Compound  Space group  Case  Functional  Remark  Hf-177 isotropic HFCC [MHz]  Axial part (A∥ − A_iso)/2 of the ¹⁷⁷Hf hyperfine tensor [MHz]
monoclinic HfO2  P21/c  Nb on Hf's site next to a vacancy of O, charge -1, spin 1, on the O site with 4 Hf at a mean 2.20 Å, about C1 symmetry, nucleus: Hf with 7 O at 2.04 to 2.28 Å, 3.32 Å from the atom with the most spin  HSE06  hardly checked against measurements for such a metal; the isotropic part lacks core polarization  5.12  -0.19
α-quartz SiO2  P3221  B on Si's site next to Hf on Si's site, charge 0, spin 1/2, about C1 symmetry, nucleus: Hf with 4 O at 1.90 to 2.03 Å, part of the defect, 2.03 Å from the atom with the most spin  HSE06  the isotropic part lacks core polarization  -2.34  4.89
β-Ga2O3  -  Li_Ga-Hf_Ga associate, charge +1, spin 1, on the Ga site with 4 O at a mean 1.84 Å and the Ga site with 6 O at a mean 2.00 Å, about C1 symmetry, nucleus: Hf with 6 O at 2.02 to 2.15 Å, part of the defect, 4.85 Å from the atom with the most spin  HSE06  the isotropic part lacks core polarization  -0.04  0.02
HfZrO4  Pc, No. 7  Y_Zr-Al_Hf associate, polar orthorhombic phase, Hf and Zr in alternate (001) planes, charge -1, spin 1/2, about C1 symmetry, nucleus: Hf with 7 O at 2.02 to 2.37 Å, 2.37 Å from the atom with the most spin  HSE06  this charge is never the stable one; the isotropic part lacks core polarization  -12.2  -0.36
zircon-type HfSiO4  -  Si_Hf-Si_Hf associate, charge +3, spin 3/2, about C1 symmetry, nucleus: Hf with 8 O at 2.04 to 2.33 Å, 4.05 Å from the atom with the most spin  HSE06  the isotropic part lacks core polarization  -9.43  -0.23
hexagonal La2O3  -  O_i-Hf_La associate, charge 0, spin 1/2, about Cs symmetry, nucleus: Hf with 5 O at 2.00 to 2.11 Å, part of the defect, 3.32 Å from the atom with the most spin  PBEsol on HSE06 geometries  this charge is never the stable one; the isotropic part lacks core polarization  -6.70  2.06